formula	symmetry	system	method	result
hexagonal W₂N₃	-	Br incorporated on the N sublattice (Br_N) (3-fold site), substituted fraction x = 1/24	HSE06+D3(BJ)	density of states within about 0.4 eV of the Fermi level 0.217 states/eV per atom
La₃Pd₂Pt₂Ga₄	Immm	-	HSE06 hybrid DFT	density of states within about 0.4 eV of the Fermi level 0.557 states/eV per atom; energy of mixing from La3Pd4Ga4 and La3Pt4Ga4 in the Immm structure -24.90 meV/atom